Task: estimate the PBEsol result for the (001) facet of AgCaSr (No. 12) (21.7 Å film).
Answer: vacuum work function 2.76 eV

Task: estimate the PBEsol result for the (110) facet of ordered Ba0.25Ca0.75Se (No. 123) (6.1 Å film).
Answer: specific surface energy 0.34 J/m2

Task: estimate the r2SCAN+D3(BJ) result for a neutral vacant O site (Va_O) (2-fold site) in Hg2K2SO3Cl4 (No. 11) (24-atom cell).
Answer: calculated largest gap near EF 1.784 eV and calculated ε(lowest unoccupied) − ε(highest occupied) 1.784 eV

Q: What does HSE03 give for the (110) facet of ZnMg2N2 (No. 139) (8.8 Å film) (remark: doubtful: it includes the strain energy of another functional's geometry)?
A: The specific surface energy is 0.62 J/m2.

Task: estimate the AM05 result for Li substituting for Ge (Li_Ge) in thortveitite-type scandium pyrogermanate (12.5% Li).
Answer: total magnetization of the cell 3 μ_B and largest single-site spin moment (m_max) 0.642 μ_B

Q: What does GFN1-xTB (tight binding) give for a neutral vacant Ti site (Va_Ti) (site 2 of 3) in titanium(III) sulfide (Ti2S3) (No. 163) (40-atom cell)?
A: The electronic density of states near the Fermi level (within about 0.4 eV) is 2.289 states/eV per atom.

Task: estimate the r2SCAN+rVV10 result for the (11-20) facet of ZrAl2PbO6 (No. 164) (6.9 Å film).
Answer: VBM depth below vacuum 4.65 eV

Q: What does LDA give for the (110) facet of Al2Ni2PtRu (No. 99) (5.9 Å film)?
A: The calculated energy band gap is 0.00 eV.

Q: What does r²SCAN give for the (101) surface of VWSn (I4/mmm) (6.2 Å film)?
A: The vacuum work function is 3.88 eV.

Task: estimate the LAK result for RhOsSr2O6 (No. 148).
Answer: formation energy per atom -2.11 eV/atom

Q: What does HSE06 give for Cu4Ge (No. 87)?
A: The atomic volume is 12.6 Å^3/atom.

Task: estimate the SOGGA result for a two-dimensional structure of GeSbTe3 (No. 11) (2 layers).
Answer: vacuum work function 4.83 eV

Q: What does PBEsol give for the (11-20) facet of BiScSr2O6 (No. 148) (8.7 Å film)?
A: The specific surface energy is 1.12 J/m2.

Q: What does r²SCAN give for neutral Ni on the Sc site (Ni_Sc) in Al8NiSc2 (No. 123) (44-atom cell, from the pure elements)?
A: The E_form is 2.02 eV.

Q: What does PBEsol give for Cu substituting for Pd in B19 TiPd (Pmma) (1 in 16)?
A: The electronic density of states near the Fermi level (within about 0.4 eV) is 1.164 states/eV per atom.

Q: What does OFR2 give for Ga substituting for Al (Ga_Al) in AlPtRhHf (No. 119) (1 in 8)?
A: The electronic density of states near the Fermi level (within about 0.4 eV) is 0.314 states/eV per atom.

Q: What does r2SCAN+SOC give for the (100) surface of ZrAsS (Immm) (8.9 Å film) (remark: doubtful: it includes the strain energy of another functional's geometry)?
A: The specific surface energy is 1.22 J/m2.

Task: estimate the r²SCAN result for Sn substituting for Ge in A15 V3Ge (Pm-3n) (1 in 8).
Answer: lattice parameter along the a axis 4.762 Å, mean dopant-site bond length (CN = 12) 2.742 Å and relative change in mean atomic volume 1.682 %

Task: estimate the vdW-DF2 result for a film, in (110) orientation, of In5Ag (about 9 Å thick) (remark: doubtful).
Answer: electronic density of states near the Fermi level (within about 0.2 eV) 0.455 states/eV per atom

Task: estimate the WC result for Sn3Ag2Au3 (No. 193).
Answer: calculated energy band gap 0.00 eV

Task: estimate the r²SCAN result for neutral Co on the Y site (Co_Y) in Co4MnY (No. 216) (24-atom cell, from the pure elements).
Answer: E_form 1.18 eV

Task: estimate the WC result for the (100) surface of Ta2NbGe2 (P4/mbm) (3.4 Å film).
Answer: electronic density of states near the Fermi level (within about 0.2 eV) 1.062 states/eV per atom

Q: What does LDA give for Ta2TiHfSe8 (No. 2)?
A: The electronic density of states near the Fermi level (within about 0.4 eV) is 0.468 states/eV per atom.

Q: What does HSE06 give for CuYAs2 (No. 12)?
A: The electronic density of states near the Fermi level (within about 0.4 eV) is 0.129 states/eV per atom.

Q: What does GW (G0W0@r2SCAN) give for Cs substituting for Rb (Cs_Rb) (site 3 of 3) in Zn2KRb3Ge2 (No. 6) (1 in 12)?
A: The calculated largest gap near EF is 0.992 eV and the calculated ε(lowest unoccupied) − ε(highest occupied) is 0.992 eV.

Task: estimate the optPBE-vdW result for a (010) film of Zr2ZnAl (about 8 Å thick (on the ordered crystal's own axes), with Ga for the outermost Al).
Answer: electronic density of states near the Fermi level (within about 0.2 eV) 1.298 states/eV per atom

Q: What does HSE06 give for a film, in (110) orientation, of W3GeSi5 (about 9 Å thick, with Pt for the outermost Ge)?
A: The calculated energy band gap is 0.00 eV.

Q: What does vdW-DF3-opt1 give for neutral Zr on the Hf site (Zr_Hf) in ordered Hf0.5Zr0.5Ge (No. 166) (28-atom cell)?
A: The electronic density of states near the Fermi level (within about 0.4 eV) is 0.272 states/eV per atom.

Q: What does HSE06 give for Ga5NPAs3 (No. 44)?
A: The calculated direct gap Eg,dir is 0.837 eV.

Task: estimate the BEEF-vdW result for Al5P2As2Sb (Cm) (remark: doubtful: it includes the strain energy of another functional's geometry).
Answer: formation energy per atom -0.45 eV/atom

Q: What does rVV10 give for a two-dimensional structure of InAuTe2 (No. 49) (2 layers)?
A: The cleavage energy Ecl is 0.41 J/m2.

Q: What does PBEsol give for the (101) surface of TlSe-type TlInTe2 (I4/mcm) (8.1 Å film)?
A: The specific surface energy is 0.41 J/m2.